Calculated properties

one Mo adatom at the triangular-microfaceted B step of the Pd(111) surface by PBEsol (remark: the same calculation in r2SCAN+rVV10 missed its lab check on barriers; the adatom is metastable, as it's lower once it enters or rearranges the surface; a lower route may have been missed; the program warned about an electronic state; functionals disagree on its spin) → barrier for descending the step by a hop, from its upper edge 1.178 eV, barrier for descending the step by exchange, from its upper edge 0.144 eV
Hf0.5Zr0.5O2 (orthorhombic, (100) orientation) on Al2O3 (amorphous), O atom (bonded to 1 Al at 1.76 Å, 1 Hf at 2.09 Å and 1 Zr at 2.12 Å; 5.1 Å from the defect's centre; 0.1 Å into the orthorhombic Hf0.5Zr0.5O2 from the interface) at interstitial O (charge 0; 4.1 Å into the amorphous Al2O3 from the interface) in a stack by r2SCAN ΔSCF on HSE06 geometries (remark: atoms' shifts narrowly missed their lab check; one small model of the interface; the alloy is an ordered stand-in; a lower structure may be missing) → core-level O 1s binding-energy shift (relative to the same atom without the defect) 0.02 eV
layered hexagonal (held flat) AlN with Be on 16.7% of the cation sites and Si on 16.7% of the cation sites, stress-free, one quasi-random Al32Be8Si8N48 cell by r2SCAN (remark: the same calculation in HSE06 missed its lab check) → calculated band gap (counting any defect levels) 3.51 eV
bare AlN(10-10) surface, reaction ZnEt2 → ZnEt* + Et* (dissociative adsorption), 0.93 nm² cell by RPBE//r2SCAN+rVV10 (remark: not checked against measurements) → reaction energy (from the separated reactants to the product) -1.21 eV
gas-phase dissociative ionization e⁻ + Sn(OH)(iPr-amd) → Sn(OH)⁺ + iPr-amd + 2 e⁻, iPr-amd: N,N'-diisopropylacetamidinato by ωB97M-V//ωB97X-D3(BJ) (remark: not checked against measurements) → thermochemical threshold energy at 0 K 10.26 eV
a-In-Ga-O (cation ratio In:Ga = 1:5), O atom (bonded to 1 In and 2 Ga; 3.06 Å from the defect) at an O vacancy (charge 0; the missing O was bonded to 3 Ga; nearest metals Ga at 1.4 Å, Ga at 1.8 Å, Ga at 2.2 Å, Ga at 3.4 Å and Ga at 3.4 Å) by r2SCAN (remark: such values missed their lab check; a learned potential made the glass) → quadrupole coupling C_Q of ¹⁷O 5.09 MHz, field-gradient asymmetry η 0.18
MgO [Fm-3m], Co on Mg's site, charge +2, spin 1/2, about D3d symmetry by DD-PBE0 on HSE06 geometries → net spin on all the Co atoms 1.32 electrons, net spin on all the Mg atoms 0.01 electrons, net spin on all the O atoms -0.33 electrons
(La + Cl)-doped rutile TiO2 (16-f.u. cell, 1 Ti replaced with La, 1 O replaced with Cl), lowest arrangement found, stress-free, space group P1, the ideal rutile cell's axes a ≤ b, single domain at 0 K and fixed strain by LDA (remark: the same calculation in r2SCAN+rVV10 missed its lab check; the rutile cell can't hold a distortion that may lower it; functionals disagree on whether it's polar; the cell is polar, so this may be a frozen ferroelectric's response; undoped rutile TiO2 comes out much too soft) → permittivity between fields of ±1 MV/cm (along a) 81.3, polarization induced by 1 MV/cm (along a, in the stiffer sense) 6.60 μC/cm², energy density stored at 1 MV/cm (along a, in the stiffer sense) 3.12 J/cm³, polarization induced by 1 MV/cm (along a, in the softer sense) 7.61 μC/cm², energy density stored at 1 MV/cm (along a, in the softer sense) 3.77 J/cm³
layered hexagonal phase of BeO with a zinc cation fraction of 50%, constrained to stay flat, stress-free, one quasi-random Be24Zn24O48 cell by PBEsol (remark: not checked against measurements) → energy relative to the wurtzite phase 242.1 meV per formula unit
amorphous mixed oxide of indium, gallium and zinc in the atomic proportions 1:3:6, O atom (bonded to 1 In, 1 Ga and 2 Zn; 3.23 Å from the defect) at interstitial H (charge -1; as H on metal; nearest metals Zn at 1.6 Å, In at 2.2 Å, Zn at 2.6 Å, Ga at 2.7 Å and Ga at 3.1 Å) by HSE06 on r2SCAN geometries (remark: such values missed their lab check; a learned potential made the glass; usually not the lowest form at this charge; includes a lasting rearrangement of the glass; the sign means little, as η is near 1) → quadrupole coupling C_Q of ¹⁷O 2.36 MHz
Si(SiH3)(OH)2-SiH3 + HO2⁻ reaction in water (Si–Si bond oxidation, silicon cluster model), 4 further explicit waters, etchant at 1 mol/L, multistep oxidation by ωB97M-V/SMD//B3LYP-D4 (remark: this method missed its lab check) → Gibbs energy of the reactant complex relative to the separated reactants (25 °C) -15.8 kJ/mol, Gibbs energy of the first transition state relative to the separated reactants (Si-O forms, 25 °C) 12.4 kJ/mol, Gibbs energy of the intermediate relative to the separated reactants (adduct, 25 °C) 0.9 kJ/mol, Gibbs energy of the second transition state relative to the separated reactants (Si-O forms, Si-Si breaks, O-O breaks and H transfer, 25 °C) 12.4 kJ/mol, Gibbs energy of the product complex relative to the separated reactants (25 °C) -563.9 kJ/mol
cubic GaP, Te_P-V_Ga, charge -1, spin 1/2, about Cs symmetry, nucleus: Ga with 4 P at 2.35 to 2.38 Å, 2.35 Å from the atom with the most spin, mean of 2 alike by HSE06 (remark: the isotropic part lacks core polarization) → principal ⁶⁹Ga hyperfine value (smallest in size) -46.0 MHz, principal ⁶⁹Ga hyperfine value (middle in size) -52.3 MHz, principal ⁶⁹Ga hyperfine value (largest in size) -55.6 MHz
CH3CHCH2 adsorbed on silicon-terminated IrSi(011) (lattice axes b < a < c) with a precoverage of 15.3 Si per nm², 1.57 nm² cell by rev-vdW-DF2 (remark: the surface itself rearranges; the layer is metastable) → net Bader charge on the adsorbate -1.21 e, work function change on adsorption -0.29 eV, highest harmonic wavenumber of the adsorbate 2992 cm-1
monoclinic HfO2, Ti_Hf-Zr_Hf, charge -1, spin 1/2, about C1 symmetry, nucleus: Zr with 7 O at 2.03 to 2.29 Å, part of the defect, 3.85 Å from the atom with the most spin by PBEsol on HSE06 geometries (remark: hardly checked against measurements for such a metal; the isotropic part lacks core polarization) → axial ⁹¹Zr hyperfine coupling b (A∥ = a + 2b) -0.45 MHz
bare α-Al2O3(0001), surface O atom (bonded to 3 Al, and to Ti of the adsorbate; 0.1 Å below the adsorbate-free surface's top heavy atom; O-Al 1.79 to 1.99 Å, O-adsorbate Ti 2.19 Å) beside intact adsorbed TiBr4, coverage 0.73 per nm² by r2SCAN on r2SCAN+rVV10 geometries (remark: partly dissociated, with a bond stretched by over 18%) → Bader charge of O (ground state) -1.58 e, Bader charge of O (with the core hole, counting its charge) -0.94 e
bare Si(111), with adatoms and rest atoms (2×2), surface Si atom (bonded to 4 Si, and to O of the adsorbate; level with the adsorbate-free surface's top heavy atom) beside intact adsorbed EtOH, coverage 0.65 per nm² by r2SCAN+rVV10 (remark: the real surface's full reconstruction is left out) → shortest bond length Si-Si 2.42 Å, longest bond length Si-Si 2.47 Å, bond length Si-O (to the adsorbate) 2.00 Å
hydrogen interstitial defect in a-In-Ge-O, In/Ge = 5/1, 155-atom sample no. 3 by HSE06 + transition-state theory with r2SCAN prefactors (remark: a learned potential made the glass; the activation energy is too high, to judge by measurements on In-Ga-Zn oxides) → log10 of the defect's diffusivity in cm²/s (charge +1, at 100 °C) -17.4, log10 of the defect's diffusivity in cm²/s (charge +1, at 200 °C) -13.9, log10 of the defect's diffusivity in cm²/s (charge +1, at 300 °C) -11.7, log10 of the defect's diffusivity in cm²/s (charge +1, at 400 °C) -10.1
H adatom on Rh(211) precovered with 10.1 H atoms per nm², 1.78 nm² cell by rev-vdW-DF2 (remark: this method missed its lab check on clean surfaces; the clean surface's cell may differ in width) → change in adsorption energy from the clean surface (positive if weaker) 0.16 eV
a-In-Zn-O (cation ratio In:Zn = 1:1), O atom (neighbours Zn at 1.89 Å (which has 3 O), Zn at 1.99 Å (4 O), Zn at 2.10 Å (6 O), In at 2.19 Å (6 O); 2.65 Å from the defect) at an O vacancy (charge 0; the missing O was bonded to 1 In and 3 Zn; nearest metals In at 1.9 Å, Zn at 2.0 Å, Zn at 2.3 Å, Zn at 2.4 Å and In at 2.9 Å) by r2SCAN (remark: not checked against measurements; a learned potential made the glass; it may ionize in a larger cell; with the core hole its sign may differ) → initial-state O 1s binding-energy shift (relative to its element's mean in the defect-free film) 0.14 eV, initial-state O 1s binding-energy shift (relative to the same atom without the defect) 0.48 eV
NbSi2 [P6222], ruthenium diffusing by the vacancy mechanism, on Nb's site, paired with a vacancy of Nb by PBEsol on r2SCAN geometries (remark: not checked against measurements; an upper bound; activation energies built on it missed their lab check) → migration barrier (along [001]) 5.16 eV, upper bound on the migration barrier (in all three dimensions) 5.50 eV, top of the highest hop in which the guest moves (above the lowest guest-vacancy pair) 4.32 eV
alpha-SnO [P4/nmm], N on O's site next to a vacancy of O, charge -1, C1 but nearly C2 symmetry by r2SCAN → mean distance from N to 4 Sn neighbours (for the defect's N) 2.175 Å, net spin moment 0 μB
wurtzite GaN, B_Ga-Fe_Ga, charge 0, spin 5/2, about C1 symmetry, nucleus: Ga with 4 N at 1.95 to 1.96 Å, 3.22 Å from the atom with the most spin by r2SCAN on HSE06 geometries (remark: the isotropic part lacks core polarization; in a test radical the isotropic part was over 25% off the all-electron value) → isotropic ⁶⁹Ga hyperfine coupling a 7.47 MHz, axial ⁶⁹Ga hyperfine coupling b (A∥ = a + 2b) 0.99 MHz
H_i close to the Si(001)–HfSiO4 boundary, 0.1 Å into the Si from interface 2, the lower (001) face of Si against HfSiO4, bonded to 1 O at charge +1, bonded to 1 Si at charge -1, Fermi level at the VBM of Si, against H2 molecules by HISS (remark: one site in one model; its rebonding leaves an atom further out short of a bond; not checked against measurements) → formation energy (charge 0) 1.37 eV, formation energy (charge -1) 2.19 eV
Si0.5Ge0.5(100) with each dimer bearing OH at its Si end and H at its Ge end, on alternating sides from dimer to dimer along the row, band of the Si-O stretch of OH bonded to Si (mixed with the bend of OH bonded to Si; motion of the slab's own bonds; the lower in wavenumber of 2 such; 3 modes per cell) at the reacting site before the step O-H* + MoO2Cl2 → O-MoO2Cl* + HCl, 1.2 nm² cell by r2SCAN+rVV10 (remark: one random arrangement of the alloy) → harmonic wavenumber of the band's lowest mode 792 cm-1, harmonic wavenumber of the band's highest mode 813 cm-1, harmonic wavenumber (as seen by a field normal to the surface) 812 cm-1, harmonic wavenumber (as seen by a field parallel to the surface) 802 cm-1
As vacancy near the interface of pseudomorphic In0.5Ga0.5As on InP(001), 6.6 Å into the In0.5Ga0.5As from interface 1, at a site bonded to 2 Ga + 2 In by TASK (remark: one site in one model; one charge is only metastable; not converged with the cell's size; the same calculation in HSE06 missed its lab check) → transition level above valence band of In0.5Ga0.5As (-1/-2) 1.11 eV
a-In-Ga-O (cation ratio In:Ga = 3:1), O atom (bonded to 1 In and 2 Ga; 3.72 Å from the defect) at an O vacancy holding one H (charge +1; as H on metal; the missing O was bonded to 4 In; nearest metals In at 2.0 Å, In at 2.2 Å, In at 2.4 Å, In at 2.6 Å and In at 3.3 Å) by r2SCAN (remark: not checked against measurements; a learned potential made the glass; without the cell's charged background, about 0.2 eV higher per unit of positive charge; with the core hole its sign may differ) → initial-state O 1s binding-energy shift (relative to its element's mean in the defect-free film) 0.11 eV, initial-state O 1s binding-energy shift (relative to the same atom without the defect) 0.10 eV
a-In-Zn-O (cation ratio In:Zn = 1:5), O atom (bonded to 4 Zn; 3.73 Å from the defect) at interstitial H (charge -1; as H on metal; nearest metals In at 1.8 Å, Zn at 2.7 Å, In at 2.8 Å, Zn at 2.9 Å and Zn at 2.9 Å) by LAK on r2SCAN geometries (remark: such values missed their lab check; a learned potential made the glass; usually not the lowest form at this charge; includes a lasting rearrangement of the glass) → quadrupole coupling C_Q of ¹⁷O 2.08 MHz
amorphous mixed oxide of indium, gallium and zinc in the atomic proportions 2:1:3, 14 O atoms (those within 4 Å of the defect) at an O vacancy holding one H (charge -1; as H on metal; the missing O was bonded to 2 In and 1 Ga; nearest metals In at 1.9 Å, Ga at 1.9 Å, In at 2.4 Å, Zn at 2.6 Å and Zn at 3.3 Å) by r2SCAN (remark: not checked against measurements; a learned potential made the glass; it may ionize in a larger cell; metals trap two of the electrons, and in HSE06 such forms are almost never as stable as charge +1; without the cell's charged background, about 0.2 eV higher per unit of positive charge) → mean initial-state O 1s binding-energy shift (relative to the same atoms without the defect) -0.08 eV
Re3/Ir(111), lowest heaped or upright form by r2SCAN+rVV10 → shortest Re-Re distance within the cluster 2.33 Å, shortest distance to a surface Ir atom 2.40 Å, net Bader charge on the cluster 0.92 e, net Hirshfeld spin moment on the cluster 0.7 μB, adhesion energy against the free cluster frozen in this shape (positive if bound) 10.43 eV
ZrH3F + SiH4 → ZrH4 + SiH3F (gas-phase ligand exchange) by collision-limit rate theory on PW6B95-D3(BJ)//ωB97X-D3(BJ) (remark: not checked against measurements; no saddle was found, and the real rate may be far lower) → log10 of an upper bound on the rate constant in cm³ molecule⁻¹ s⁻¹ (100 °C, high-pressure limit) -27.2, log10 of an upper bound on the rate constant in cm³ molecule⁻¹ s⁻¹ (200 °C, high-pressure limit) -23.4, log10 of an upper bound on the rate constant in cm³ molecule⁻¹ s⁻¹ (300 °C, high-pressure limit) -20.9, log10 of an upper bound on the rate constant in cm³ molecule⁻¹ s⁻¹ (400 °C, high-pressure limit) -19.1
V2N [P-31m], C_i, another low site, C takes a site of N and pushes that atom out, C next to 6 V, host N displaced off the lattice sites, 0.02 Å from the nearest ideal N site by r2SCAN+rVV10 on rescaled r2SCAN geometries (remark: not checked against measurements; the lowest interstitial has a host atom off its site, which may take a high barrier to reach) → relative energy (above r2SCAN's most stable site, which has C next to 6 V and 1 N, host N displaced off the lattice sites; without zero-point energy) 0.15 eV
O_i close to the Si(111)–SiO2 boundary, 5.6 Å into the amorphous SiO2 from interface 2, bonded to 2 Si at charge 0, bonded to 2 Si at charge -2 by HSE06 (remark: one site in one model; a metastable level; the defect moves or rebonds away from this site; this method missed its lab check) → transition level above valence band of Si (0/-1) 0.28 eV, transition level below conduction band of Si (0/-1) 0.85 eV, transition level above valence band of amorphous SiO2 (0/-1) 3.83 eV, transition level below conduction band of amorphous SiO2 (0/-1) 3.64 eV